DFT results

Task: estimate the RPBE//rev-vdW-DF2 result for the reaction Ru(C2H5)Cp(CO)2* → Ru(cyclo[CCHCHCHCH])(C2H5)(CO)2* + H* on Ru(0001) precovered with 3.8 NH per nm² (1.59 nm² cell) (remark: the barrier may be too high, as the path starts above the reactants' lowest state).
Answer: saddle-point energy with respect to the gaseous reactant 0.87 eV and transition-state energy relative to that on the clean surface, both referenced to the gas phase 0.72 eV